Simulation summary

formula  space group  system  functional  remark  result
Pd$_{5}$Sn(10$\bar{1}$0) surface  R32, rhombohedral  6.9 Å film  HSE12s  doubtful  DOS near E$_{F}$ (about ±0.2 eV) 0.468 states/eV per atom
Pt$_{3}$In(0001) surface  P6$_{3}$/mmc, hexagonal  4.6 Å film  WC  -  DOS near E$_{F}$ (about ±0.2 eV) 1.064 states/eV per atom
Zr6MoRh  I4/mmm  (100) surface, 11.6 Å film  WC  -  DOS near E$_{F}$ (about ±0.2 eV) 1.156 states/eV per atom
Sc$_{3}$TeSe  P2$_{1}$/m, monoclinic  -  hybrid DFT (HSE06)  -  DOS near E$_{F}$ (about ±0.2 eV) 0.497 states/eV per atom
Ba2SrIn  I-4  (100) surface, 14.1 Å film  DFT (r2SCAN)  -  DOS near E$_{F}$ (about ±0.2 eV) 1.230 states/eV per atom
BaCaSb(100) surface  P4/nmm, tetragonal  12.3 Å film  DFT (PBEsol)  -  DOS near E$_{F}$ (about ±0.2 eV) 1.247 states/eV per atom
In$_{2}$AlPAs$_{2}$(10$\bar{1}$0) surface  P$\bar{3}$m1, trigonal  10.0 Å film  hybrid DFT (HSE06)  -  DOS near E$_{F}$ (about ±0.2 eV) 0.205 states/eV per atom
Sc$_{3}$PdAl$_{3}$Si$_{2}$(10$\bar{1}$0) surface  P$\bar{6}$2m, hexagonal  22.8 Å film  MS0  -  DOS near E$_{F}$ (about ±0.2 eV) 0.333 states/eV per atom
Sc$_{3}$PdO(110) surface  Cmcm, orthorhombic  6.4 Å film  hybrid DFT (HSE06)  -  DOS near E$_{F}$ (about ±0.2 eV) 0.581 states/eV per atom
Ba$_{2}$LaAg$_{6}$  -  thin film exposing the (10$\bar{1}$0) face, about 7 Å thick ({11-20} on the underlying hexagonal axes), with Hg for the outermost Ag  DFT (LDA)  doubtful  DOS near E$_{F}$ (about ±0.2 eV) 0.909 states/eV per atom
Hf$_{5}$RuRh$_{4}$  -  thin film exposing the (110) face, about 9 Å thick, with Co for the outermost Rh  HISS  -  DOS near E$_{F}$ (about ±0.2 eV) 0.356 states/eV per atom
TaMoN  P4/nmm  (110) surface, 8.7 Å film  DFT (r2SCAN)  -  DOS near E$_{F}$ (about ±0.2 eV) 0.422 states/eV per atom
ZrTaC$_{2}$(010) surface  Pmmn, orthorhombic  6.8 Å film  DFT (r2SCAN)  -  DOS near E$_{F}$ (about ±0.2 eV) 0.284 states/eV per atom
Ti$_{5}$Rh$_{4}$Pt(101) surface  P4/mmm, tetragonal  11.4 Å film  r²SCAN+D3(BJ)  -  DOS near E$_{F}$ (about ±0.2 eV) 0.929 states/eV per atom
Ag$_{2}$Al$_{3}$(0001) surface  R$\bar{3}$m, rhombohedral  10.8 Å film  DFT (r2SCAN)  -  DOS near E$_{F}$ (about ±0.2 eV) 0.372 states/eV per atom
CrWN$_{2}$(11$\bar{2}$0) surface  R3m, rhombohedral  4.3 Å film  DFT (PBEsol)  not the ground state  DOS near E$_{F}$ (about ±0.2 eV) 0.704 states/eV per atom; spin polarization ratio near the Fermi energy 7.61 %; highest spin magnetic moment among all atomic sites 1.086 Bohr magnetons
Ti$_{5}$In$_{2}$Sb(100) surface  I4/mmm, tetragonal  4.1 Å film  HSE12s  -  DOS near E$_{F}$ (about ±0.2 eV) 0.585 states/eV per atom
Hf$_{2}$CN(110) surface  P4/nmm, tetragonal  6.8 Å film  hybrid DFT (HSE06)  -  DOS near E$_{F}$ (about ±0.2 eV) 0.169 states/eV per atom
La$_{6}$AuAg$_{2}$  P$\bar{3}$m1, trigonal  -  MS1  -  DOS near E$_{F}$ (about ±0.2 eV) 0.900 states/eV per atom
Y$_{2}$Pd$_{6}$B(0001) surface  R$\bar{3}$m, rhombohedral  13.9 Å film  DFT (PBEsol)  -  DOS near E$_{F}$ (about ±0.2 eV) 0.457 states/eV per atom
La$_{2}$PtPd(11$\bar{2}$0) surface  R$\bar{3}$m, rhombohedral  8.4 Å film  DFT (r2SCAN)  -  DOS near E$_{F}$ (about ±0.2 eV) 0.715 states/eV per atom
NbVMn$_{2}$  -  thin film exposing the (110) face, about 10 Å thick  hybrid DFT (HSE06)  -  DOS near E$_{F}$ (about ±0.2 eV) 0.460 states/eV per atom
NbGa  I41/amd  -  r²SCAN+D3(BJ)-ATM  -  DOS near E$_{F}$ (about ±0.2 eV) 0.260 states/eV per atom
Au4InGa2  -  (10-11) film, about 11 Å thick (on the ordered crystal's own axes), with Al for the outermost Ga  hybrid DFT (HSE06)  -  DOS near E$_{F}$ (about ±0.2 eV) 0.253 states/eV per atom